First-principles data

crystal  symmetry  system  theory  remark  result
Ba3HfZr2O9  Cmmm  -  PBEsol  doubtful  hole mass (harmonic mean over directions) 1.158 m_e
indium gallium aluminum arsenide (InGaAl3As5)  Imm2  -  revPBE+D3(BJ)  -  hole mass (harmonic mean over directions) 0.181 m_e
lithium bismuth titanium oxide (LiBiTi2O6)  R3  +2% biaxial (0001) strain at constant perpendicular cell length  r²SCAN+SOC  -  hole mass (harmonic mean over directions) 2.973 m_e; energy relative to the unstrained cell 7.871 meV/atom; mean in-plane stress, positive in tension 5.237 GPa
Pb3Ge3WO12  R3  biaxially strained by +1% in the (0001) plane  PBEsol  doubtful  hole mass (harmonic mean over directions) 4.913 m_e
tetragonal BaTiO3  -  +1% [100] uniaxial strain, lateral dimensions fixed  GLLB-SC  doubtful  hole mass (harmonic mean over directions) 1.382 m_e
BAl3As4  Amm2  +1.5% biaxial strain in the (100) plane  GLLB-SC  -  hole mass (harmonic mean over directions) 0.208 m_e
TiGe2O6  C2  -  optB88-vdW  doubtful  hole mass (harmonic mean over directions) 3.972 m_e
barium zirconium sulfide (BaZrS3)  P6_3/mmc  at the lattice parameters of BaZrSe3  PBE  -  hole mass (harmonic mean over directions) 0.904 m_e
cesium indium oxide (CsInO2)  P6_3/mmc  -  WC  -  hole mass (harmonic mean over directions) 0.846 m_e
InAlP2  P3m1  -  MS2  -  hole mass (harmonic mean over directions) 0.337 m_e
In2ClI  Amm2  uniaxially strained by +0.75% along [010]  rev-vdW-DF2  -  hole mass (harmonic mean over directions) 0.325 m_e; energy relative to the unstrained cell 0.054 meV/atom; uniaxial stress, positive in tension 0.118 GPa
Li2SrGeS4  I-42m  -  LDA  -  hole mass (harmonic mean over directions) 0.722 m_e
Mg2HfSiO6  Cc  -  PBEsol  doubtful  hole mass (harmonic mean over directions) 2.815 m_e
Ge5Si3  R3m  -  GFN1-xTB (tight binding)  -  hole mass (harmonic mean over directions) 0.142 m_e
B4AlNAs4  R3m  -  PBEsol  -  hole mass (harmonic mean over directions) 0.316 m_e; shear modulus (Hill average) 115.7 GPa; Young's modulus (Hill average) 273.9 GPa; elastic constant C11 325.8 GPa; elastic constant C12 61.14 GPa
barium indium niobium oxide (Ba2InNbO6)  P4/mmm  -  revPBE  doubtful: the gap is so narrow that the bands may be inverted  hole mass (harmonic mean over directions) 0.641 m_e
Cd6Se5Te  R3  -  LDA  -  hole mass (harmonic mean over directions) 0.137 m_e
magnesium cadmium zinc telluride (MgCdZn2Te4)  Pm  -  PBE  -  hole mass (harmonic mean over directions) 0.253 m_e
K2SBr3I3  R3m  -  PBEsol  -  hole mass (harmonic mean over directions) 0.777 m_e
scandium indium gallium nitride (Sc2InGa2N5)  R3m  -  LAK  -  hole mass (harmonic mean over directions) 0.688 m_e
potassium molybdenum iodide (K3MoI6)  Fm-3m  at the lattice parameters of K3MoBr6  PBE  -  hole mass (harmonic mean over directions) 1.590 m_e; largest spin moment on one atom 2.085 μB
h-BN  P63/mmc  -  rev-vdW-DF2  doubtful  hole mass (harmonic mean over directions) 0.981 m_e
Ba2Al4AsP3  P2_1  -1.5% [100] uniaxial strain, lateral dimensions fixed  PBE+D4  -  hole mass (harmonic mean over directions) 0.722 m_e; energy relative to the unstrained cell 1.630 meV/atom; uniaxial stress, positive in tension -1.464 GPa
ScPS4  I-4  -  r2SCAN  -  hole mass (harmonic mean over directions) 1.614 m_e
Sn2Ge2P2IBr  -  sheet, +1.5% biaxial strain in its plane  PBE  doubtful  hole mass (harmonic mean over directions) 1.099 m_e
MoSeTe  P-6m2  -  LDA  -  hole mass (harmonic mean over directions) 0.738 m_e; shear modulus (Hill average) 39.81 GPa; Young's modulus (Hill average) 94.95 GPa; elastic constant C11 170.6 GPa; elastic constant C12 39.78 GPa
ZrSSe  -  2D form  PBE  -  hole mass (harmonic mean over directions) 0.216 m_e
copper aluminum chloride (CuAlCl4)  P2/m  -  LDA  doubtful  hole mass (harmonic mean over directions) 4.341 m_e
LaYGeI2  -  2D form, isotropic in-plane strain of +1.5%  PBE  -  hole mass (harmonic mean over directions) 0.506 m_e; energy relative to the unstrained cell 3.293 meV/atom; mean in-plane stress, positive in tension 1.079 N/m
LiScAs2O7  C2  -  PBE  -  hole mass (harmonic mean over directions) 3.443 m_e
lanthanum gallium aluminum oxide (La2GaAlO6)  R-3  -  PBE  doubtful  hole mass (harmonic mean over directions) 1.662 m_e
scandium lanthanum aluminum oxide (Sc2LaAlO6)  R3  at 3 gigapascals  PBE  -  hole mass (harmonic mean over directions) 2.088 m_e